Relaxed structures from a DFT study of these cases:
- Pt in place of one N atom in the top plane of the N-terminated ε-TaN(10-11) surface
- Pt in place of one N atom 0.8 Å below the N-terminated ε-TaN(10-11) surface
- Pt in place of one N atom 2.4 Å below the N-terminated ε-TaN(10-11) surface
- Pt in place of one N atom 4.8 Å below the N-terminated ε-TaN(10-11) surface

They can include metastable forms, forms that only their symmetry keeps from distorting, and reference structures, such as a clean host or a free molecule. Many lattices were held, and may come from another functional. Learned potentials proposed many of the starting structures, and made any amorphous part.

A slab (44 N, 1 Pt and 45 Ta atoms), relaxed in rev-vdW-DF2 with the first 33 atoms held:
90
Lattice="9.488 0 0 -3.4012 8.8574 0 0 0 25.2" pbc="T T F"
N 0.359 2.33 5.5
N 5.551 5.282 5.5
N 1.255 8.235 5.5
Ta 6.535 0.306 6.053
Ta 2.239 3.258 6.053
Ta -2.057 6.211 6.053
Ta 0.359 0.523 6.462
N 7.238 2.316 6.462
Ta 5.551 3.475 6.462
N 2.942 5.268 6.462
Ta 1.254 6.428 6.462
N -1.355 8.221 6.462
Ta 3.671 0.74 6.87
Ta -0.625 3.692 6.87
Ta 4.566 6.645 6.87
N 3.864 2.828 7.423
N -0.433 5.78 7.423
N 4.759 8.732 7.423
N 5.551 0.68 7.949
N 1.254 3.633 7.949
N 6.446 6.585 7.949
Ta 7.431 1.608 8.502
Ta 3.134 4.561 8.502
Ta -1.162 7.513 8.502
N 2.942 0.666 8.91
Ta 1.254 1.825 8.91
N -1.355 3.619 8.91
Ta 6.446 4.778 8.91
N 3.837 6.571 8.91
Ta 2.15 7.73 8.91
Ta 4.566 2.043 9.318
Ta 0.27 4.995 9.318
Ta 5.462 7.948 9.318
N -0.429 1.179 9.877
N 4.762 4.132 9.877
N 0.466 7.084 9.879
N 6.446 1.981 10.404
N 2.147 4.932 10.406
N -2.146 7.884 10.408
Ta 4.027 5.867 10.949
Ta 8.328 2.917 10.951
Ta -0.265 8.819 10.953
Ta 6.45 0.176 11.358
N 3.839 1.971 11.366
Ta 2.154 3.127 11.361
N -0.457 4.925 11.372
Ta -2.141 6.083 11.367
N 4.733 7.876 11.364
Ta 0.277 0.397 11.772
Ta 5.464 3.349 11.773
Ta 1.166 6.301 11.778
N 0.469 2.487 12.324
N 5.655 5.441 12.318
N 1.363 8.392 12.322
N 7.348 3.292 12.849
N 2.158 0.328 12.858
N 3.048 6.238 12.851
Ta 4.04 1.267 13.416
Ta -0.26 4.219 13.423
Ta 4.93 7.167 13.413
N 9.036 0.317 13.799
Ta 7.358 1.478 13.798
N 4.741 3.27 13.812
Ta 3.054 4.426 13.809
N 0.436 6.219 13.822
Ta -1.241 7.391 13.847
Ta 1.171 1.689 14.224
Ta 6.353 4.658 14.221
Ta 2.061 7.603 14.226
N 5.669 0.839 14.752
N 1.364 3.785 14.761
N 6.527 6.751 14.774
N 3.06 1.595 15.303
N -1.259 4.558 15.307
N 3.926 7.504 15.293
Ta 4.953 2.633 15.89
Ta 0.662 5.584 15.896
Ta 5.766 8.559 15.873
Ta 8.177 2.721 16.234
Ta 3.892 5.656 16.233
N 0.416 1.665 16.258
N 5.635 4.613 16.281
N 1.361 7.566 16.288
Ta -0.329 8.633 16.255
Ta 6.372 0.144 16.563
Ta 2.075 3.069 16.567
Ta -2.252 6.01 16.552
N 6.525 2.043 17.124
N 2.244 4.972 17.117
Pt -2.169 8.121 17.95

A slab (44 N, 1 Pt and 45 Ta atoms), relaxed in rev-vdW-DF2 with the first 33 atoms held:
90
Lattice="9.488 0 0 -3.4012 8.8574 0 0 0 25.2" pbc="T T F"
N 0.359 2.33 5.5
N 5.551 5.282 5.5
N 1.255 8.235 5.5
Ta 6.535 0.306 6.053
Ta 2.239 3.258 6.053
Ta -2.057 6.211 6.053
Ta 0.359 0.523 6.462
N 7.238 2.316 6.462
Ta 5.551 3.475 6.462
N 2.942 5.268 6.462
Ta 1.254 6.428 6.462
N -1.355 8.221 6.462
Ta 3.671 0.74 6.87
Ta -0.625 3.692 6.87
Ta 4.566 6.645 6.87
N 3.864 2.828 7.423
N -0.433 5.78 7.423
N 4.759 8.732 7.423
N 5.551 0.68 7.949
N 1.254 3.633 7.949
N 6.446 6.585 7.949
Ta 7.431 1.608 8.502
Ta 3.134 4.561 8.502
Ta -1.162 7.513 8.502
N 2.942 0.666 8.91
Ta 1.254 1.825 8.91
N -1.355 3.619 8.91
Ta 6.446 4.778 8.91
N 3.837 6.571 8.91
Ta 2.15 7.73 8.91
Ta 4.566 2.043 9.318
Ta 0.27 4.995 9.318
Ta 5.462 7.948 9.318
N -0.428 1.179 9.88
N 4.762 4.132 9.875
N 0.467 7.083 9.877
N 6.449 1.98 10.401
N 2.15 4.933 10.406
N -2.149 7.885 10.407
Ta -0.267 8.817 10.949
Ta 8.331 2.918 10.951
Ta 4.032 5.87 10.955
Ta 6.453 0.177 11.361
N 3.837 1.968 11.361
Ta 2.153 3.131 11.361
N -0.46 4.93 11.368
Ta -2.149 6.081 11.364
N 4.734 7.877 11.379
Ta 0.269 0.395 11.782
Ta 5.468 3.344 11.762
Ta 1.171 6.303 11.776
N 0.469 2.491 12.324
N 5.655 5.434 12.322
N 1.368 8.389 12.319
N 2.146 0.333 12.85
N 7.354 3.297 12.846
N 3.058 6.235 12.858
Ta 4.029 1.251 13.399
Ta -0.263 4.229 13.421
Ta 4.935 7.159 13.45
N 9.032 0.322 13.826
Ta 7.352 1.489 13.812
N 4.741 3.232 13.757
Ta 3.083 4.426 13.814
N 0.434 6.239 13.802
Ta -1.26 7.383 13.821
Ta 1.159 1.712 14.232
Ta 6.342 4.634 14.221
Ta 2.072 7.599 14.231
N 1.37 3.807 14.749
N 5.662 0.824 14.751
N 6.521 6.711 14.818
N 3.038 1.625 15.3
N -1.261 4.599 15.293
N 3.953 7.476 15.369
Ta 4.932 2.624 15.823
Ta 0.666 5.629 15.873
Ta 5.853 8.592 15.9
Ta -0.405 8.632 16.214
N 0.414 1.732 16.28
Ta 8.138 2.764 16.252
Ta 3.927 5.593 16.274
N 1.332 7.609 16.279
Ta 2.071 3.131 16.547
Ta 6.371 0.144 16.558
Ta -2.115 6.103 16.608
N 6.486 2.042 17.144
N 2.233 5.051 17.097
N -2.055 8.012 17.148
Pt 5.794 4.374 17.608

A slab (44 N, 1 Pt and 45 Ta atoms), relaxed in rev-vdW-DF2 with the first 33 atoms held:
90
Lattice="9.488 0 0 -3.4012 8.8574 0 0 0 25.2" pbc="T T F"
N 0.359 2.33 5.5
N 5.551 5.282 5.5
N 1.255 8.235 5.5
Ta 6.535 0.306 6.053
Ta 2.239 3.258 6.053
Ta -2.057 6.211 6.053
Ta 0.359 0.523 6.462
N 7.238 2.316 6.462
Ta 5.551 3.475 6.462
N 2.942 5.268 6.462
Ta 1.254 6.428 6.462
N -1.355 8.221 6.462
Ta 3.671 0.74 6.87
Ta -0.625 3.692 6.87
Ta 4.566 6.645 6.87
N 3.864 2.828 7.423
N -0.433 5.78 7.423
N 4.759 8.732 7.423
N 5.551 0.68 7.949
N 1.254 3.633 7.949
N 6.446 6.585 7.949
Ta 7.431 1.608 8.502
Ta 3.134 4.561 8.502
Ta -1.162 7.513 8.502
N 2.942 0.666 8.91
Ta 1.254 1.825 8.91
N -1.355 3.619 8.91
Ta 6.446 4.778 8.91
N 3.837 6.571 8.91
Ta 2.15 7.73 8.91
Ta 4.566 2.043 9.318
Ta 0.27 4.995 9.318
Ta 5.462 7.948 9.318
N -0.431 1.18 9.883
N 4.771 4.133 9.881
N 0.471 7.078 9.87
N 6.441 1.972 10.416
N 2.16 4.909 10.402
N -2.154 7.896 10.391
Ta -0.252 8.849 10.913
Ta 8.316 2.91 10.964
Ta 4.048 5.862 10.966
Ta -2.137 6.074 11.347
Ta 6.429 0.17 11.382
N 3.847 1.991 11.361
Ta 2.142 3.116 11.373
N -0.453 4.902 11.37
N 4.723 7.879 11.376
Ta 0.247 0.4 11.787
Ta 5.463 3.36 11.796
Ta 1.204 6.27 11.757
N 0.445 2.49 12.347
N 1.316 8.369 12.343
N 5.669 5.44 12.361
N 2.149 0.467 12.778
N 7.333 3.273 12.875
N 3.055 6.224 12.859
Ta 4.018 1.287 13.425
Ta 4.898 7.186 13.447
Ta -0.955 7.45 13.427
Ta -0.288 4.191 13.46
Ta 7.287 1.476 13.85
N 4.719 3.258 13.84
Ta 3.047 4.421 13.835
N 0.527 6.133 13.814
N 8.953 0.342 13.879
Ta 2.043 7.581 14.245
Ta 1.103 1.664 14.276
Ta 6.355 4.578 14.305
N 5.596 0.81 14.799
N 1.349 3.753 14.786
Pt -2.526 6.978 15.104
N 2.97 1.536 15.328
N 3.853 7.522 15.337
N -1.269 4.432 15.414
Ta 4.871 2.586 15.934
Ta 0.614 5.531 15.941
Ta 5.579 8.736 16.119
Ta 3.917 5.652 16.232
N 1.202 7.539 16.286
Ta -0.537 8.535 16.271
N 0.408 1.697 16.415
Ta 8.069 2.655 16.369
N 5.603 4.491 16.387
Ta 6.224 0.103 16.642
Ta 2.062 3.061 16.595
N 2.235 4.988 17.104
Ta 7.264 5.628 17.073
N 6.371 1.982 17.219
N -2.151 7.726 17.251

A slab (44 N, 1 Pt and 45 Ta atoms), relaxed in rev-vdW-DF2 with the first 33 atoms held:
90
Lattice="9.488 0 0 -3.4012 8.8574 0 0 0 25.2" pbc="T T F"
N 0.359 2.33 5.5
N 5.551 5.282 5.5
N 1.255 8.235 5.5
Ta 6.535 0.306 6.053
Ta 2.239 3.258 6.053
Ta -2.057 6.211 6.053
Ta 0.359 0.523 6.462
N 7.238 2.316 6.462
Ta 5.551 3.475 6.462
N 2.942 5.268 6.462
Ta 1.254 6.428 6.462
N -1.355 8.221 6.462
Ta 3.671 0.74 6.87
Ta -0.625 3.692 6.87
Ta 4.566 6.645 6.87
N 3.864 2.828 7.423
N -0.433 5.78 7.423
N 4.759 8.732 7.423
N 5.551 0.68 7.949
N 1.254 3.633 7.949
N 6.446 6.585 7.949
Ta 7.431 1.608 8.502
Ta 3.134 4.561 8.502
Ta -1.162 7.513 8.502
N 2.942 0.666 8.91
Ta 1.254 1.825 8.91
N -1.355 3.619 8.91
Ta 6.446 4.778 8.91
N 3.837 6.571 8.91
Ta 2.15 7.73 8.91
Ta 4.566 2.043 9.318
Ta 0.27 4.995 9.318
Ta 5.462 7.948 9.318
N -0.429 1.184 9.875
N 4.761 4.132 9.876
N 0.469 7.077 9.883
N 6.451 1.982 10.402
N 2.138 4.939 10.415
N -2.14 7.877 10.404
Ta 4.015 5.864 10.948
Ta -0.254 8.812 10.943
Ta 8.331 2.926 10.965
Ta 6.452 0.169 11.345
N 4.737 7.87 11.343
N 3.844 1.976 11.351
Ta 2.151 3.13 11.355
N -0.469 4.931 11.398
Ta -2.155 6.088 11.398
Ta 0.291 0.381 11.749
Ta 5.478 3.359 11.775
Ta 1.133 6.303 11.812
N 0.468 2.497 12.321
N 5.636 5.42 12.301
N 1.371 8.384 12.325
N 2.191 0.302 12.84
N 7.347 3.293 12.886
N 3.013 6.25 12.855
Ta 4.087 1.287 13.37
Ta 4.928 7.138 13.376
Ta -0.273 4.214 13.481
N 9.092 0.234 13.73
Ta 7.406 1.431 13.743
N 4.764 3.322 13.809
Ta 3.049 4.447 13.809
N 0.351 6.266 13.93
Ta -1.345 7.413 13.916
Ta 1.236 1.684 14.179
Ta 6.36 4.723 14.246
Ta 2.034 7.616 14.265
N 5.705 0.875 14.716
N 1.367 3.809 14.785
N 3.118 1.715 15.168
N 3.949 7.543 15.278
N -1.251 4.359 15.368
Ta 5.816 8.578 15.77
Ta 4.956 2.665 15.855
Ta 8.474 2.338 16.135
N 5.537 4.647 16.236
Ta 0.539 5.575 16.162
Ta 3.846 5.71 16.212
Ta -0.318 8.847 16.202
N 1.33 7.654 16.299
N 0.866 1.379 16.412
Ta 6.408 0.256 16.538
Ta 2.167 3.049 16.537
Pt -1.971 7.001 16.717
N 6.639 2.225 17.107
N 2.256 4.976 17.145
Ta 7.354 4.405 17.201
N -0.645 5.53 17.761

A slab (44 N, 1 Pt and 45 Ta atoms), relaxed in rev-vdW-DF2 with the first 33 atoms held:
90
Lattice="9.488 0 0 -3.4012 8.8574 0 0 0 25.2" pbc="T T F"
N 0.359 2.33 5.5
N 5.551 5.282 5.5
N 1.255 8.235 5.5
Ta 6.535 0.306 6.053
Ta 2.239 3.258 6.053
Ta -2.057 6.211 6.053
Ta 0.359 0.523 6.462
N 7.238 2.316 6.462
Ta 5.551 3.475 6.462
N 2.942 5.268 6.462
Ta 1.254 6.428 6.462
N -1.355 8.221 6.462
Ta 3.671 0.74 6.87
Ta -0.625 3.692 6.87
Ta 4.566 6.645 6.87
N 3.864 2.828 7.423
N -0.433 5.78 7.423
N 4.759 8.732 7.423
N 5.551 0.68 7.949
N 1.254 3.633 7.949
N 6.446 6.585 7.949
Ta 7.431 1.608 8.502
Ta 3.134 4.561 8.502
Ta -1.162 7.513 8.502
N 2.942 0.666 8.91
Ta 1.254 1.825 8.91
N -1.355 3.619 8.91
Ta 6.446 4.778 8.91
N 3.837 6.571 8.91
Ta 2.15 7.73 8.91
Ta 4.566 2.043 9.318
Ta 0.27 4.995 9.318
Ta 5.462 7.948 9.318
N -0.431 1.182 9.868
N 4.764 4.13 9.88
N 0.467 7.085 9.873
N 6.45 1.981 10.409
N 2.147 4.934 10.408
N -2.138 7.872 10.4
Ta 8.331 2.923 10.954
Ta 4.033 5.868 10.952
Ta -0.262 8.821 10.953
Ta 6.458 0.178 11.358
N 3.837 1.978 11.365
Ta 2.148 3.129 11.364
N -0.466 4.932 11.379
Ta -2.156 6.08 11.386
N 4.743 7.872 11.363
Ta 0.296 0.393 11.737
Ta 5.472 3.352 11.785
Ta 1.155 6.307 11.77
N 0.466 2.499 12.33
N 5.642 5.425 12.318
N 1.36 8.408 12.304
N 3.035 6.243 12.837
N 2.158 0.32 12.873
N 7.359 3.277 12.864
Ta 4.024 1.288 13.417
Ta 4.943 7.17 13.429
Ta -0.276 4.225 13.452
N 9.048 0.281 13.672
Ta 7.416 1.467 13.8
N 4.739 3.296 13.817
Ta 3.035 4.438 13.798
N 0.396 6.242 13.799
Ta -1.305 7.371 13.894
Ta 1.121 1.679 14.214
Ta 6.39 4.676 14.23
Ta 2.024 7.624 14.202
N 5.692 0.866 14.731
N 1.338 3.785 14.773
N 3.853 7.471 15.223
N 3.044 1.654 15.268
N -1.207 4.589 15.532
Ta 0.739 5.634 15.844
Ta 5.03 2.68 15.871
Pt 5.624 8.664 16.053
N 5.651 4.741 16.23
Ta 3.885 5.67 16.185
Ta -0.346 8.688 16.249
N 1.394 7.628 16.299
Ta 8.412 2.662 16.363
Ta -2.232 6.344 16.431
Ta 6.371 0.146 16.505
Ta 2.059 3.005 16.596
N 6.638 2.088 17.065
N 2.239 4.998 17.085
N -1.459 7.689 17.684
N 0.433 2.45 17.767
Ta 0.838 0.521 17.946

A slab (44 N, 1 Pt and 45 Ta atoms), relaxed in rev-vdW-DF2 with the first 33 atoms held:
90
Lattice="9.488 0 0 -3.4012 8.8574 0 0 0 25.2" pbc="T T F"
N 0.359 2.33 5.5
N 5.551 5.282 5.5
N 1.255 8.235 5.5
Ta 6.535 0.306 6.053
Ta 2.239 3.258 6.053
Ta -2.057 6.211 6.053
Ta 0.359 0.523 6.462
N 7.238 2.316 6.462
Ta 5.551 3.475 6.462
N 2.942 5.268 6.462
Ta 1.254 6.428 6.462
N -1.355 8.221 6.462
Ta 3.671 0.74 6.87
Ta -0.625 3.692 6.87
Ta 4.566 6.645 6.87
N 3.864 2.828 7.423
N -0.433 5.78 7.423
N 4.759 8.732 7.423
N 5.551 0.68 7.949
N 1.254 3.633 7.949
N 6.446 6.585 7.949
Ta 7.431 1.608 8.502
Ta 3.134 4.561 8.502
Ta -1.162 7.513 8.502
N 2.942 0.666 8.91
Ta 1.254 1.825 8.91
N -1.355 3.619 8.91
Ta 6.446 4.778 8.91
N 3.837 6.571 8.91
Ta 2.15 7.73 8.91
Ta 4.566 2.043 9.318
Ta 0.27 4.995 9.318
Ta 5.462 7.948 9.318
N 9.04 1.159 9.887
N 4.716 4.116 9.94
N 0.455 7.101 9.892
N 2.158 5.118 10.338
N 6.431 1.967 10.397
N -2.155 7.861 10.41
Ta 8.228 2.949 10.936
Ta 2.679 3.322 11.045
Ta 4.035 5.918 10.972
Ta -0.286 8.801 10.989
Ta 6.419 0.176 11.395
N 4.002 1.859 11.409
N -0.515 4.951 11.395
Ta -2.184 6.076 11.396
N 4.681 7.856 11.405
Ta 0.23 0.24 11.843
Ta 5.5 3.329 11.84
Ta 1.125 6.294 11.822
Pt 0.856 2.627 12.289
N 5.619 5.427 12.383
N 1.343 8.361 12.372
N 2.134 0.255 12.938
N 7.315 3.307 12.928
N 2.99 6.204 12.909
Ta 3.992 1.234 13.491
Ta 4.861 7.124 13.502
Ta -0.415 4.318 13.606
N 9.004 0.227 13.906
Ta 7.362 1.464 13.859
N 4.668 3.239 13.883
Ta 2.957 4.376 13.874
N 0.412 6.223 13.907
Ta -1.292 7.343 13.91
Ta 6.264 4.631 14.321
Ta 2.005 7.586 14.295
Ta 1.121 1.524 14.519
N 5.636 0.828 14.805
N 1.279 3.765 14.93
N 6.483 6.702 14.865
N 3.027 1.56 15.436
N 3.861 7.469 15.364
N -1.347 4.53 15.475
Ta 4.892 2.614 15.975
Ta 0.614 5.592 16.017
Ta 5.754 8.478 16.029
Ta 8.142 2.646 16.333
Ta 3.827 5.641 16.308
N 5.54 4.597 16.377
N 1.283 7.585 16.378
Ta -0.499 8.551 16.354
N 0.395 1.629 16.524
Ta 6.32 0.115 16.623
Ta 2.044 3.085 16.695
Ta 7.175 6.003 16.676
N 6.468 2.011 17.2
N 2.178 4.988 17.234
N -2.154 7.888 17.259
